Simulation summary

- GeSb2S4 [#119]: MACE-MPA-0 (machine-learned potential) (remark: without LO-TO splitting) highest phonon wavenumber at q = 0 (without LO–TO splitting) 225 cm-1
- KRbCd2Sb2Cl12 [#5]: PET-OMat-S (machine-learned potential) (remark: without LO-TO splitting) highest phonon wavenumber at q = 0 (without LO–TO splitting) 241 cm-1
- C14H4S12 [#2]: CHGNet 0.3.0+D3(BJ) (machine-learned potential) (remark: doubtful: it relaxed to a cell whose proportions differ from the given one's by over 8%; without LO-TO splitting) highest phonon wavenumber at q = 0 (without LO–TO splitting) 3253 cm-1
- TiPdNiGa [#216]: PBEsol (remark: without LO-TO splitting) highest phonon wavenumber at q = 0 (without LO–TO splitting) 227 cm-1
- Co2GaGe [Fm-3m]: PBEsol (remark: without LO-TO splitting) highest phonon wavenumber at q = 0 (without LO–TO splitting) 221 cm-1
- Co7Au2 [#162]: SevenNet-l3i5 (machine-learned potential) (remark: without LO-TO splitting) highest phonon wavenumber at q = 0 (without LO–TO splitting) 259 cm-1
- Ta3Mn5Co3Zn [#156]: SevenNet-l3i5 (machine-learned potential) (remark: without LO-TO splitting) highest phonon wavenumber at q = 0 (without LO–TO splitting) 325 cm-1
- Cr4NbGa3 [#139]: PET-OMat-S (machine-learned potential) (remark: without LO-TO splitting) highest phonon wavenumber at q = 0 (without LO–TO splitting) 262 cm-1
- BaLaFeBiO6 [#8]: SevenNet-0 (machine-learned potential) (remark: without LO-TO splitting) highest phonon wavenumber at q = 0 (without LO–TO splitting) 545 cm-1
- PaRu2In [Fm-3m], +0.8% biaxial strain in the (001) plane: PBEsol (remark: without LO-TO splitting) highest phonon wavenumber at q = 0 (without LO–TO splitting) 166 cm-1
- CuGa2Te4 [#121], initial structure Fmm2: HSE06 (remark: without LO-TO splitting) highest phonon wavenumber at q = 0 (without LO–TO splitting) 229 cm-1
- Fe5Pt6Ni [Cmmm]: PET-OMat-S (machine-learned potential) (remark: without LO-TO splitting) highest phonon wavenumber at q = 0 (without LO–TO splitting) 250 cm-1